Simulation summary

r²SCAN run on orthorhombic Ba3Ni4Ge4 (Immm) finished: hyperbolic bandwidth = 0.00 eV, mean imaginary part of the interband dielectric function from 800 to 2500 nm = 32
r²SCAN run on tetragonal Y2Pt4AlSn3 (P-4m2) finished: hyperbolic bandwidth = 0.00 eV, mean imaginary part of the interband dielectric function from 800 to 2500 nm = 28
r²SCAN run on orthorhombic Ba3In2Sn9 (Immm) finished: hyperbolic bandwidth = 0.00 eV, mean imaginary part of the interband dielectric function from 800 to 2500 nm = 51
r²SCAN run on tetragonal TiAl14 (P4_2/mnm) finished: hyperbolic bandwidth = 0.00 eV, mean imaginary part of the interband dielectric function from 800 to 2500 nm = 120
r²SCAN run on monoclinic HfNb6Mo2 (C2/m) finished: hyperbolic bandwidth = 0.00 eV, mean imaginary part of the interband dielectric function from 800 to 2500 nm = 50
r²SCAN run on Ba2Pd3PtAs4 (P-4m2) finished: hyperbolic bandwidth = 0.00 eV, mean imaginary part of the interband dielectric function from 800 to 2500 nm = 27
r²SCAN run on LaCuAgZn3 (P-6m2) finished: hyperbolic bandwidth = 0.00 eV, mean imaginary part of the interband dielectric function from 800 to 2500 nm = 41
r²SCAN run on tetragonal PdCu4Zn15 (P4/mmm) finished: hyperbolic bandwidth = 0.00 eV, mean imaginary part of the interband dielectric function from 800 to 2500 nm = 24